First-principles data

Compound	Space group	Case	Functional	Remark	Surface formation energy [J/m²]
ScNbC2	P63/mmc	(11-20) surface, 8.0 Å film	PET-MAD-S 1.6 (machine-learned potential)	-	2.59
tetragonal Hf3In4	P4/mbm, No. 127	(110) surface plane, thickness t = 14.3 Å	PBEsol	-	1.17
rhombohedral CuGePS	R3m, No. 160	(11-20) surface plane, thickness t = 5.6 Å	SOGGA	doubtful: it includes the strain energy of another functional's geometry	0.74
SrPtGe3	I4mm	(100) surface, 9.0 Å film	r2SCAN+rVV10	doubtful: it includes the strain energy of another functional's geometry	0.96
orthorhombic SrMg2Pt	Cmcm, No. 63	(001) surface plane, thickness t = 12.2 Å	r2SCAN	-	0.76
MgYPdAg	F-43m	(110) surface, 7.2 Å film	r2SCAN+D3(BJ)	-	1.25
MgY2S3	P-3m1	(10-10) surface, 9.8 Å film	PET-OMAD-S (machine-learned potential)	-	1.26
tetragonal V8Co	I4/mmm, No. 139	(110) surface plane, thickness t = 12.3 Å	HSE06	doubtful: it includes the strain energy of another functional's geometry	3.00
tetragonal LaCoPdSb2	P4/nmm, No. 129	(110) surface plane, thickness t = 4.5 Å	vdW-DF2	doubtful: it includes the strain energy of another functional's geometry	0.52
tetragonal La6Sn3O2	I4/mmm, No. 139	(101) surface plane, thickness t = 9.5 Å	BEEF-vdW	doubtful: it includes the strain energy of another functional's geometry	0.75
NiAu8	I4/mmm	(001) surface, 6.0 Å film	EAM (force field)	-	1.06
orthorhombic Rh2B	Pnma, No. 62	(010) surface plane, thickness t = 3.8 Å	r2SCAN+D3(BJ)	-	2.31
VW	P4/nmm	(101) surface, 8.2 Å film	LDA	doubtful: it includes the strain energy of another functional's geometry	3.50
orthorhombic Mg2CdS2Se	Cmc21, No. 36	(010) surface plane, thickness t = 10.7 Å	HSE06	-	0.47
monoclinic TiAl5	C2/m, No. 12	(100) surface plane, thickness t = 11.7 Å	vdW-DF-cx	doubtful: it includes the strain energy of another functional's geometry	1.26
SrAgBi	F-43m	(110) surface, 5.0 Å film	r2SCAN+D3(BJ)	-	0.75
tetragonal MgAg2Cu	I4/mmm, No. 139	(100) surface plane, thickness t = 10.0 Å	PET-MAD-S 1.6 (machine-learned potential)	-	1.13
orthorhombic HfZr2Rh3	Immm, No. 71	(010) surface plane, thickness t = 8.7 Å	r2SCAN	-	2.13
monoclinic La2YScO6	P21/c, No. 14	(010) surface plane, thickness t = 5.9 Å	r2SCAN	-	1.15
hexagonal potassium dichloroiodate	P63/mmc, No. 194	(11-20) surface plane, thickness t = 12.5 Å	PBEsol	-	0.09
tetragonal TiAuAl	I4mm, No. 107	(110) surface plane, thickness t = 10.4 Å	AM05	doubtful: it includes the strain energy of another functional's geometry	1.73
tetragonal ScTiPd2	P4/mmm, No. 123	(110) surface plane, thickness t = 4.5 Å	PBEsol	-	1.46
tetragonal Hf2FePtSb2	I-42d, No. 122	(110) surface plane, thickness t = 8.8 Å	HSE06	doubtful: it includes the strain energy of another functional's geometry	1.78
hexagonal Pt3Sn	P63/mmc, No. 194	(0001) surface plane, thickness t = 9.2 Å	PET-MAD-S 1.6 (machine-learned potential)	-	1.36